Simulation summary

With DFT (PBEsol), we obtain for ZrS2 (Fm-3m) a mass density of 4.351 g cm⁻³, a nearest-neighbor distance averaged over all atoms of 2.680 Å, a unit-cell parameter a of 6.190 Å and a mean bond length between the S site and its 4 nearest neighbours of 2.680 Å. When ZrS2 (hexagonal, P-3m1) is measured, the density is 3.87 g/cm³.
Calculations on PbBiScTe₄ (#119) with PET-MAD-S 1.6 (machine-learned potential) yield an enthalpy of formation of -0.62 eV atom⁻¹.